First-principles data

## A15 niobium-germanium, neutral germanium vacancy defect, 32-atom supercell, Nb-rich conditions
SCAN results
remark: doubtful: it includes the strain energy of another functional's geometry
formation energy: 3.15 eV

## tetragonal CuO (cupric oxide) (P4₂/mmc), (101) surface plane, thickness t = 5.1 Å
PBE+U results
work function: 5.30 eV
experiment: CuO (C2/c): work function 5.34 eV (photoemission)

## rhombohedral PbCdTe₂ (R3̄m), neutral antisite lead on the tellurium sublattice, 28-atom supercell, elemental reference states
PBEsol results
remark: doubtful: it includes the strain energy of another functional's geometry
formation energy: 1.52 eV

## tetragonal Ga₂AlAs₃(100) slab (I4̄m2), thickness t = 4.1 Å
PBE results
mean distance to the nearest neighbour: 2.430 Å
distance between the film's outermost nuclei: 2.861 Å
shortest distance between two atoms: 2.421 Å

## Cd3HgS2Se2 (Cm)
PBE+D3 results
mean electron effective mass: 0.04 m_e

## orthorhombic Li₉BiSb₂ (Immm)
SevenNet-l3i5+D3(BJ) (machine-learned potential) results
shear modulus (Hill average): 20.03 GPa
Young's modulus (Hill average): 51.87 GPa
highest zone-centre vibration of the computed cell: 383.9 cm⁻¹
energy of mixing from Li3Bi and Li3Sb in the Fm-3m structure: 1.101 meV/atom
Poisson's ratio (Hill average): 0.295
longitudinal speed of sound in a polycrystal: 4.026 km/s

## tetragonal SrGa₄ (I4/mmm), substitutional cadmium impurity at the gallium site (4-fold site), Cd doping level: 12.5%
PBEsol results
density of states within about 0.4 eV of the Fermi level: 0.269 states/eV per atom

## zinc silicate-II(110) slab, thickness t = 9.9 Å
rigid-ion Morse (force field) results
surface energy: 1.41 J/m2

## orthorhombic Cd₂HgSTe₂(010) slab (Imm2), thickness t = 6.7 Å
PBE0@PBE results
theoretical band gap: 2.40 eV

## HfSnO4 (P-421m), (100) surface, 7.3 Å film
PBE results
ionization energy: 7.75 eV

## trigonal HgZnSeTe(112̄0) slab (P3m1), thickness t = 12.9 Å
PBEsol+D3(BJ) results
theoretical smallest direct gap: 0.692 eV

## monoclinic Sc₂In₂Al₃GaN₈ (C2/m)
PBEsol results
mean distance from Al to its 6 nearest neighbours: 2.087 Å
mean distance from Ga to its 6 nearest neighbours: 2.141 Å